First-principles data

When Pd3PtSb4 (P63/mmc) is calculated with r²SCAN, the volume is 20.7 Å3/atom.
When the (0001) surface of Zr9Sn3C8 (R-3m) is calculated with r²SCAN, the WF is 5.12 eV.
We ran RPBE on the (112) facet of AlFePt₂ (I4/mmm) (slab: large) and found that its C adsorption energy (RPBE) is 2.96 eV, its O adsorption energy (RPBE) is -0.07 eV and its RPBE adsorption energy difference E_ads(C) − E_ads(O) is 3.04 eV.
We ran r²SCAN on the (01-12) surface of Sr3Ir2O9 (R-3c) and found that its ionization potential (IP) is 5.72 eV.
We ran r²SCAN on Sn₃InNi₄ (Pmmn) and found that its calculated band gap E_g is 0.00 eV.
We ran r²SCAN on the (210) surface of Tc2P (Pnma) and found that its specific surface energy is 2.23 J/m^2.
We ran r²SCAN on the (114) facet of Pd₁₆Hf₅ScSi₇ (I4mm) and found that its specific surface energy is 1.85 J/m^2.
We ran r²SCAN on ordered TiCuGe₀.₅Si₀.₅ (Pmn2₁) and found that its volume is 14.0 Å3/atom.
We ran r2SCAN+rVV10 on BiAs (R3m) and found that its net magnetic moment μ is 0.00 Bohr magnetons per atom.
We ran r²SCAN on Ti₅Hf₃Sc (P6̄2m) and found that its volume is 19.6 Å3/atom.
We ran r²SCAN on GaPt₂ (Pnma) and found that its net magnetic moment μ is 0.00 Bohr magnetons per atom.
When the (101̄1) facet of AlB2-type vanadium diboride is calculated with RPBE, the non-dissociative H₂O adsorption energy with the RPBE functional is -0.26 eV.
We ran r2SCAN+rVV10 on YB (R3̄m) and found that its formation energy per atom is -0.43 eV per atom.
When α-lithium ditellurite is calculated with HSE, the calculated min. direct gap is 4.60 eV.
When Ni₂La (P6₃/mmc) is calculated with r²SCAN, the shear modulus is 23 GPa and the modulus of elasticity in tension is 64 GPa.
We ran r²SCAN on U2CuAu3 (Fmmm) and found that its net magnetic moment μ is 0.00 Bohr magnetons per atom.
We ran r²SCAN on Ir₂As₃Te (P2₁) and found that its shear modulus is 65 GPa and its modulus of elasticity in tension is 171 GPa.
We ran r²SCAN on Ta₃BiSb₁₂O₃₂ (P1) and found that its volume is 13.5 Å3/atom.
When Al₃NiTa₂ (P6₃/mmc) is calculated with r²SCAN, the bulk modulus B_0 is 183 GPa.
We ran r²SCAN on WZr₂Hf₂C₅ (C2/m) and found that its volume is 12.1 Å3/atom.
We ran r²SCAN on KAsTeO₆ (Imma) and found that its crystallographic density D_x is 4.82 g cm⁻³ and its atomisation energy per atom is 3.93 eV per atom.
We ran r²SCAN on the (101̄) facet of V₂ZnCeO₈ (C2/m) and found that its ionization potential (IP) is 7.89 eV.
We ran r²SCAN on GaRh₃Sb (P4/nmm) and found that its crystallographic density D_x is 10.22 g cm⁻³, its decomposition energy (negative if stable) is -2 meV atom⁻¹, its atomisation energy per atom is 4.84 eV per atom and its electronic DOS g(E_F) is 0.27 per eV per atom.
We ran r²SCAN on Zr₂Ge₂SbTe (P4/nmm) and found that its surface area fraction of the dominant form on the equilibrium crystal shape is 88 %, its flatness of the Wulff polyhedron is 13.50, its elongation ratio of the Wulff shape is 1 and its degree of sphericity of the equilibrium crystal habit is 0.38.